With rev-vdW-DF2, we obtain for atomic Al adsorbed on Al/Ir-terminated IrAl(110) precovered with 7.8 Cl per nm² (supercell area of 1.02 nm²) (remark: the surface itself rearranges; the layer rearranges into a higher form than its reference, and a lower one may exist; an adsorbed state may be short-lived) a minimum bond length from adsorbed-species aluminum to surface iridium of 2.41 angstrom and a nearest-neighbor distance from adsorbate Al to surface Al of 2.83 angstrom.